Calculated properties

Task: estimate the DFT-PBEsol result for AlGa2Sb3 [P3m1, No. 156].
Answer: elastic stiffness constant C33 105.3 GPa, elastic stiffness constant C44 26.96 GPa, Voigt-Reuss-Hill Poisson ratio ν_VRH 0.260, Vickers hardness (empirical model) 4.602 GPa, polycrystalline longitudinal sound velocity 4.285 km/s and isotropic aggregate VS 2.440 km/s